Computed values

OsTe2 (Pnnm), (010) surface, 6.4 Å film / HSE06 / ionization energy: 5.2 eV
cubic calcium zirconium hexafluoride (110) surface, 12.0 Å thick / OFR2 / ionization energy: 8.6 eV
strontium orthogermanate (010) surface (P2_1/m, #11), 14.6 Å thick / HSE06 / ionization energy: 6.9 eV
BaAl2S4 (P4/nbm), (100) surface, 3.8 Å film / r2SCAN+SOC / ionization energy: 6.1 eV
AlAuS2 (010) surface (P2/c, #13), 14.1 Å thick / HSE03 / ionization energy: 5.8 eV
CsO2Cl (Cmcm), (100) surface, 16.2 Å film / HSE06 / ionization energy: 5.8 eV
YFBr2, two-dimensional structure / BEEF-vdW / ionization energy: 7.7 eV
Ga3B2NP4 (R3m), (11-20) surface, 6.9 Å film / PBEsol / ionization energy: 5.3 eV